Simulation summary

At the DD-r2SCAN level, a defect pair of Mg on a lattice site and Si on a lattice site in C [Fd-3m] (lowest-energy configuration for each charge state) shows a lowest principal value of the force dipole tensor at defect charge q = +1, Fermi level at the top of the valence band (positive when it dilates the crystal) of 14.6 eV, a median eigenvalue of Pij for q = +1 and EF = Ev (positive = lattice expansion) of 61.3 eV and a largest principal value of the elastic dipole tensor in charge state +1 with the Fermi level at the VBM (positive for lattice expansion) of 63.4 eV.

According to r2SCAN+rVV10, the band of the bend of OH bonded to three Hf (the higher in wavenumber of 2 such; one mode per cell) at the reacting site after the step O-H* + O-MoO2Cl* → (O)2MoO2* + HCl (earlier: MoO2Cl2 binds at O-H and loses Cl as HCl) on hydroxylated (-111) surface of monoclinic HfO2 with 2.3 terminal OH/nm² and 2.3 bridging OH/nm² (cell area 1.3 nm²) (remark: such values missed their lab check in r2SCAN+rVV10; other bonds also changed, which the equation doesn't show; the product may have lower forms) has a harmonic vibrational frequency of 860 cm^-1 and a ν̃_harm with H replaced by ²H of 650 cm^-1.

According to PBEsol (partly with r2SCAN force constants) + T-matrix and Boltzmann transport, a C interstitial in zinc blende InP (defects of charge +2 at 1 × 10²⁰ cm⁻³, no scattering by free electrons or holes) (remark: the same calculation in r2SCAN missed its lab check on dopants that give free carriers; the defect's scattering is probably a little low; from a small supercell, whose images affect the defect strongly) has an average phonon-defect scattering rate at 0.5 THz of 0.74 ns⁻¹, an average phonon-defect scattering rate at 1 THz of 190 ns⁻¹, an average phonon-defect scattering rate at 1.5 THz of 61 ns⁻¹, an average phonon-defect scattering rate at 2 THz of 67 ns⁻¹ and an average phonon-defect scattering rate at 3 THz of 49 ns⁻¹.

According to rev-vdW-DF2, the band of the antisymmetric C-H stretch of CH3 bonded to C (4 modes per cell) at the reacting site after the step O-H* + Hf(MeCp)2Me(OMe) → O-Hf(MeCp)2Me* + MeOH on hydroxylated α-cristobalite SiO2(101) (single silanols, 4.9 OH/nm²) (cell area 1.6 nm²) (remark: the product may have lower forms) has an average interatomic distance in the bonds that stretch of 1.102 Å.

According to r2SCAN+rVV10, the reaction H* + H* → H2(g) (recombinative desorption) at two bonded surface atoms (Ga-H and Sb-H) on otherwise clean GaSb(110) (1.58 nm² cell) has a ZPE correction to the barrier of -0.06 eV and a ZPE correction to the reaction energy, with separated products as the final state of -0.09 eV.

At the PBEsol on r2SCAN geometries level, an extra Sn atom in amorphous Ni55W45 (relaxed from the largest voids, mean over sites) (remark: not checked against measurements; a learned potential made the glass) shows an E_sol (ref. bulk Sn) of 0.41 eV.

At the HSE06 ΔSCF on r2SCAN+rVV10 geometries level, an S atom (bonded to 2 H, and to Zr of the surface; donating an H bond to O) of intact adsorbed H2S on hydroxylated (-111) surface of monoclinic ZrO2 with 4.5 bridging OH groups per nm² (surface concentration Γ = 0.75 nm⁻²) (remark: not checked against measurements; at best metastable, as a reacted form is lower) shows a S 2p3/2 core-level shift with respect to S bound to 2 H atoms in gaseous H2S of -1.44 eV.

According to DFT-r2SCAN, an O atom (neighbours Ga at 1.81 Å (which has 4 O), Zn at 2.06 Å (5 O), In at 2.23 Å (6 O), In at 2.31 Å (6 O); 2.72 Å from the defect) at an O vacancy (charge +2; the missing O was bonded to 1 In, 2 Ga and 1 Zn; nearest metals Zn at 2.4 Å, Ga at 2.5 Å, In at 2.8 Å, Ga at 2.9 Å and Ga at 3.5 Å) in amorphous In-Ga-Zn-O (In:Ga:Zn = 3:2:1) (remark: such values missed their lab check; a learned potential made the glass) has a C_Q(¹⁷O) of 2.60 MHz and an EFG asymmetry parameter η of 0.49.

At the ωB97M-V//r2SCAN+rVV10 level, the ligand transfer F* + Al(C2H5)3 → C2H5* + AlF(C2H5)2, which hands C2H5 to a top Zr atom (originally bonded to 6 F) on ZrF4 (β polymorph), (100) surface (1.54 nm² surface cell) (remark: not checked against measurements) shows a reactant adsorption energy before reaction (negative means binding) of -0.95 eV, a reaction energy from the separated reactants to the adsorbed products, before desorption of -1.87 eV and a net reaction energy including product desorption, relative to the separated reactants, for the lowest-energy surface form found of -0.10 eV.

According to HSE06 on r2SCAN geometries, an In atom (bonded to 5 O; 3.59 Å from the defect) at interstitial H (charge -1; as H on metal; nearest metals In at 1.8 Å, Zn at 2.0 Å, Ga at 2.7 Å, In at 2.8 Å and Zn at 2.9 Å) in amorphous In-Ga-Zn-O (In:Ga:Zn = 3:1:2) (remark: such values missed their lab check, which had only other elements; a learned potential made the glass; usually not the lowest form at this charge; includes a lasting rearrangement of the glass) has a C_Q (e²qQ/h) of ¹¹⁵In of 141 MHz.

At the DD-PBE0 on HSE06 geometries level, a defect pair of Sn replacing Ga and an O self-interstitial in monoclinic Ga2O3 (charge 0, spin 1/2, on the Ga site with 6 O at a mean 2.00 Å, about C1 symmetry, nucleus: O with 2 Ga at 2.01 to 2.22 Å, 2 O at 2.11 to 2.15 Å and 1 Sn at 2.20 Å, part of the defect and with the most spin) (remark: this charge is never the stable one) shows an isotropic ¹⁷O hyperfine constant A_iso of -34.8 MHz, a ¹⁷O anisotropic HFCC A_aniso (A∥ = A_iso + 2A_aniso) of -111 MHz, a nuclear quadrupole coupling constant of ¹⁷O of -9.81 MHz and a net unpaired spin inside the atomic Voronoi polyhedron of 0.661 electrons.

At the rev-vdW-DF2 level, CHNH2(ads) → NH2(ads) + CH(ads) on mixed-terminated (Si/Ti) Ti5Si3(0001) (remark: not checked against measurements; the program warned about an electronic state) shows a reaction energy with each species adsorbed separately of -1.07 eV.

According to RPBE, Sb-for-Si substitutional defect at the coincidence heterointerface between C54 TiSi2(001) and N-terminated TiN(111) (one solute atom in 1.38 nm², cells matched 7:19 at the surfaces, in-plane twist 4.2°, TiN strains -3.1% and -3.6%, abc setting ordered shortest to longest) (remark: not checked against measurements; an idealized interface, with no sites tried inside the TiN) has an E_seg,min (from a substitutional site in bulk TiSi2, negative if bound) of -0.86 eV.

According to ωB97X-D3(BJ), the gas-phase protonolysis TS for GeH(NH2)3 + NH3 → Ge(NH2)4 + H2 (on the S = 0 spin surface) has an imaginary frequency ν‡ (absolute value) of 1287 cm^-1, a Ge–H bond length (additional bond between the reactants) of 2.07 Å, a Mayer bond order of the additional Ge–H bond between the two reactants of 0.13 and a net Hirshfeld charge on the first reactant moiety of -0.14 e.

At the binary-encounter-Bethe (BEB) theory on G0W0 levels//ωB97X-D3(BJ) level, gaseous SiH2(OH2) (name: aquadihydridosilicon) (remark: not checked against measurements) shows a σ_ion (total, electron impact, 10 eV) of 0.664 Å², a σ_ion (total, electron impact, 12 eV) of 1.44 Å², a σ_ion (total, electron impact, 15 eV) of 2.63 Å², a σ_ion (total, electron impact, 20 eV) of 4.31 Å², a σ_ion (total, electron impact, 30 eV) of 6.38 Å² and a σ_ion (total, electron impact, 50 eV) of 7.62 Å².

At the RPBE on rescaled rev-vdW-DF2 geometries level, atomic F on the Si-terminated hexagonal MoSi2(10-11) surface (F at its most stable site, 1.4 atoms/nm²) (remark: the same calculation in rev-vdW-DF2 missed its lab check on pure metals) shows a F adsorption energy, reference gaseous HF minus one-half H2, negative = exothermic of -1.01 eV.

According to HSE06-D3(BJ)//r2SCAN+rVV10, the etch step *NH + HCl(g) → Cl (on 1 Ga) + *NH-H (HCl splitting its H-Cl bond) on GaN(10-10), with one F on each top Ga and one H on each top N (0.99 nm² cell) (remark: the product has a lower form) has a calculated post-reaction thin-slab bandgap (products adsorbed, surface states included) of 3.86 eV.

At the DFT-HSE06 level, a regular Si-O bond near the o-Hf0.5Zr0.5O2(100)/a-SiO2 interface (0.6 Å into the amorphous SiO2 from interface 1, total charge 0, reaction: among the atoms of Si-O + NH3, a step that breaks Hf-O, Hf-O and N-H and forms Hf-O and O-H) (remark: one path at one site in one model; a more direct path may be much lower; not checked against measurements) shows a forward activation energy of 2.72 eV and a barrier height for the reverse reaction of 0.25 eV.

According to HISS, an O vacancy near the interface of SiO2 on the polar faces of Al0.25Ga0.75N (4.1 Å into the amorphous SiO2 from interface 2, the N face, (000-1), of Al0.25Ga0.75N against SiO2, at a site bonded to 2 Si) (remark: one site in one model; the same calculation in HSE06 missed its lab check) has a trap energy ET − EV for the +2/0 transition, with respect to the Al0.25Ga0.75N valence band of 1.58 eV.

At the DFT-r2SCAN level, a Zn atom (with a share of the trapped electrons; neighbours O at 2.01, 2.05 and 2.08 Å; nearest metal Zn at 2.44 Å; 4.5 Å from the defect) at interstitial H (charge -1; as a hydroxyl; nearest metals Zn at 2.3 Å, Zn at 2.5 Å, Zn at 2.5 Å, Zn at 2.6 Å and Zn at 2.9 Å) in amorphous In-Ga-Zn-O (In:Ga:Zn = 1:1:4) (remark: a learned potential made the glass; metals trap two of the electrons, and in HSE06 such forms are almost never as stable as charge +1; includes a lasting rearrangement of the glass) shows a change in s-orbital occupation in the atomic sphere relative to the same atom in the defect-free structure of 0.07.

According to HSE06 on r2SCAN geometries, a Zn atom (bonded to 4 O and 1 H; to 4 O without the defect; 1.87 Å from the defect) at interstitial H (charge -1; as H on metal; nearest metals In at 1.8 Å, Zn at 1.9 Å, Zn at 2.1 Å, In at 2.9 Å and In at 2.9 Å) in amorphous In-Zn-O with In:Zn = 1:2 (remark: such values missed their lab check; a learned potential made the glass; usually not the lowest form at this charge) has a QCC C_Q for Zn-67 of 26.1 MHz.

At the PBEsol on r2SCAN geometries level, dissolved Zn in ZrSi2 [Cmcm] (rich limits set by the pure elements or spontaneous vacancies, ignoring other compounds) (remark: not checked against measurements) shows a Q_int (equilibrium, Zr-rich, from the most stable site) of 4.50 eV and a Q_int (equilibrium, Si-rich, from the most stable site) of 3.36 eV.

According to B2GP-PLYP-D3(BJ)//ωB97X-D3(BJ), the gas-phase dissociative electron attachment e⁻ + CoCp(CO)(NMe3) → Co(CO)(NMe3) + Cp⁻ (remark: not checked against measurements; a ground state's spin is unsure; spin-contaminated; an electronic state is unsure) has a thermodynamic threshold (T = 0 K) of 1.00 eV.

At the PBE0-D3(BJ)//ωB97X-D3(BJ) level, gaseous MnCp(C2H4)(CO)2⁺ (doublet, cation of: dicarbonyl(cyclopentadienyl)(ethylene)manganese) shows a relative electronic energy of the sextet state with respect to the doublet of 0.80 eV.

According to r2SCAN+rVV10, the reaction GeH4(g) + NH2* → NH(GeH3)* + H2(g) (exchange with a surface group; the two bonds swap partners) at a surface Al atom on otherwise H-covered AlN(0001) (H on three top atoms in four, a neighbouring Al bears H, 1.00 nm² cell) (remark: the surface rearranged as it relaxed) has a Ge–N distance for the bond formed in the reaction, in the product of 1.92 Å.

At the rev-vdW-DF2 level, IrF6 on the Al/Ir-terminated (110) surface of IrAl at an initial C2H5 coverage of 3.9 nm⁻² (surface cell area 1.02 nm²) shows a shortest Ir-Ir bond length at the adsorbate/surface interface of 2.82 Å, a shortest interfacial F–Al bond, adsorbate F to surface Al of 1.78 Å and a longest iridium-fluorine bond length in the adsorbate of 2.27 Å.

According to DD-r2SCAN, Nb replacing Ga in CuAu-I ordered InGaAs2 (ordered phase of the alloy, minimum-energy defect configuration at each q) (remark: not checked against measurements) has a lowest principal elastic dipole moment at charge 0 (positive sign: defect expands the lattice) of 2.6 eV, a second-largest principal component of the elastic dipole tensor for charge state 0 (positive if the defect expands the lattice) of 3.7 eV and a largest eigenvalue of the defect force-dipole tensor at charge 0 (positive when the defect expands the lattice) of 3.7 eV.

According to DD-r2SCAN, Cd on Ga's site next to Mg on Ga's site in zinc-blende GaP [F-43m] (in its lowest form at each charge) (remark: the pair may not be bound; not checked against measurements) has a lowest principal value of the force dipole tensor at defect charge q = -2, Fermi level at the top of the valence band (positive when it dilates the crystal) of 8.6 eV, a median eigenvalue of Pij for q = -2 and EF = Ev (positive = lattice expansion) of 9.6 eV and a largest principal value of the elastic dipole tensor in charge state -2 with the Fermi level at the VBM (positive for lattice expansion) of 10.2 eV.

At the RPBE on rescaled rev-vdW-DF2 geometries level, interstitial oxygen just below the Co/Si-terminated (110) surface of CoSi2 (O adlayer at 4.9 at./nm² (4 at./cell), most weakly held atom buried at its energetically preferred site 2.15–4.3 Å down, rest of the layer still on the surface) (remark: the same calculation in rev-vdW-DF2 missed its lab check on pure metals) shows an energy with respect to surface-adsorbed O of 2.47 eV.

According to DFT-r2SCAN, an O atom (bonded to 1 In, 1 Ga and 1 Zn; 3.31 Å from the defect) at interstitial H (charge +1; as a hydroxyl; nearest metals Ga at 2.5 Å, Ga at 2.5 Å, Zn at 2.6 Å, In at 2.7 Å and In at 2.7 Å) in amorphous In-Ga-Zn-O (In:Ga:Zn = 2:1:2) (remark: not checked against measurements; a learned potential made the glass; includes a lasting rearrangement of the glass; without the cell's charged background, about 0.2 eV higher per unit of positive charge; with the core hole its sign may differ) has an O 1s XPS binding energy shift (initial-state approximation) referenced to the mean of all O sites in the defect-free film of -0.27 eV and an initial-state O 1s core-level binding energy shift relative to the same atom in the defect-free structure of -0.06 eV.

At the r2SCAN ΔSCF on r2SCAN+rVV10 geometries level, a surface Mo atom (bonded to 10 Mo, and to Br of the adsorbate; level with the adsorbate-free surface's top heavy atom; one of 6 alike) beside intact adsorbed TiBr4 on bare (110)-oriented molybdenum surface (surface concentration Γ = 0.89 nm⁻²) (remark: its lab check passed, but had no case like this; partly dissociated, with a bond stretched by over 18%; at best metastable, as a reacted form is lower) shows a Mo 3d5/2 core-level binding energy relative to EF (calibrated against one experimental peak) of 227.69 eV, a Mo 3d5/2 CLS relative to the substrate component of -0.21 eV, a Mo 3d5/2 CLS in the initial-state approximation, relative to the substrate peak of -0.05 eV and a final-state (screening) contribution to the Mo 3d5/2 binding energy shift from the substrate line of -0.16 eV.

According to HSE06 on r2SCAN geometries, an O atom (bonded to 3 Ga at 1.89 to 1.98 Å) in amorphous In-Ga-O with In:Ga = 1:1 (defect-free, melt-quenched sample 7) (remark: such values missed their lab check; a learned potential made the glass) has a C_Q(¹⁷O) of 6.25 MHz.